{"compound": "β-PbF2(111)", "system": "reaction Pb(CH3)2* → Pb vacancy + Pb(CH3)2(g) at a top Pb atom (originally bonded to 7 F), 1.35 nm² cell", "method": "HSE06-D3(BJ)//r2SCAN+rVV10", "remark": "not checked against measurements; may include a rearrangement of the surface; the vacancy's form may be peculiar to r2SCAN+rVV10", "desorption energy of the etch product [eV]": 1.50}
{"compound": "SiTi", "space_group": "Pnma", "system": "vacancy-assisted Zn migration, replacing silicon, paired with a silicon vacancy, axes b < c < a, rich limits from the pure elements or spontaneous vacancy formation, competing compounds not considered", "method": "PBEsol on r2SCAN geometries", "remark": "the same calculation in r2SCAN missed its lab check; diffusion in real samples may be far faster", "activation energy of diffusion with equilibrium vacancies (Ti-rich) [eV]": 4.25, "activation energy of diffusion with equilibrium vacancies (Si-rich) [eV]": 5.96}
{"compound": "initially bare 4H-SiC(11-20), after adsorbing 7.5 Cl per nm²", "system": "reaction 1/2 Cl2(g) → Cl(surface), 1.07 nm² cell", "method": "RPBE//r2SCAN+rVV10", "remark": "r2SCAN+rVV10 missed its lab check on metals", "mean reaction energy (from zero up to this coverage) [eV]": -1.69, "mean reaction energy (from 3.7 per nm² up to this coverage) [eV]": -1.57}
{"compound": "normal C-C bond near the interface between SiO2 and the polar faces of 4H-SiC (model 4)", "system": "1.1 Å into the 4H-SiC from interface 1, the Si face, (0001), of 4H-SiC against SiO2, total charge 0, reaction: C-C + H2S → C-SH + H-C", "method": "HISS", "remark": "one path at one site in one model; an end point may not be fully relaxed; more than one step, with one saddle converged; the path dips below its end; not checked against measurements", "reverse barrier [eV]": 2.08}